{"compound": "AuBr2CsI", "space_group": "I4/mmm, No. 139", "method": "PET-OMAD-S (machine-learned potential)", "remark": "without LO-TO splitting", "highest-frequency Γ mode without LO–TO splitting [cm^-1]": 218}
{"compound": "CdSc2Zn5", "space_group": "Amm2, No. 38", "method": "MACE-MPA-0 (machine-learned potential)", "remark": "without LO-TO splitting", "highest-frequency Γ mode without LO–TO splitting [cm^-1]": 192}